First-principles data

Within r²SCAN+U, Sr3Fe2O5Cl2 [I4/mmm] is found to have a G of 44.8 GPa, a modulus of elasticity in tension of 112 GPa, a lateral contraction ratio ν of 0.25, a density of 4.67 g cm⁻³, a bulk modulus of 65.6 GPa and a universal anisotropic index of 1.4.